Compound & Method & Remark & Result & experiment \\
\hline
AlAs(110)/GaAs(110) heterostructure & r2SCAN+rVV10 with dielectric-dependent hybrid r2SCAN band edges & - & valence offset (film less substrate) -0.67 eV & the interface of GaAs with AlAs: valence band offset = 0.55 eV (GaAs's edge is the higher, (110) face, AlAs grown on GaAs, XPS) \\
Bi(0001)–C(0001) (graphite structure) interface & r2SCAN+rVV10 & this method failed its lab check & work of separation 0.28 J/m²; work of adhesion (at most twice the metal's surface energy) 0.28 J/m²; contact angle 96 degrees & Bi on C (graphite): work of adhesion = 0.095 J/m² (liquid metal, contact angle) \\